{"compound": "Ba₂Pt₄GeSb₃", "space_group": "P-4m2, no. 115", "method": "OFR2", "remark": "doubtful: it includes the strain energy of another functional's geometry", "formation energy per atom [eV atom⁻¹]": -0.83}
{"compound": "BeAg₂SnSe₄", "space_group": "I-42m, no. 121", "method": "PET-MAD-S 1.6 (machine-learned potential)", "formation energy per atom [eV atom⁻¹]": -0.43}
{"compound": "In₃SiCP₂N", "space_group": "Pm, no. 6", "method": "r2SCAN", "formation energy per atom [eV atom⁻¹]": 0.03}
{"compound": "Au₃AsSe₄", "space_group": "P-43m, no. 215", "method": "HSE06", "formation energy per atom [eV atom⁻¹]": 0.08}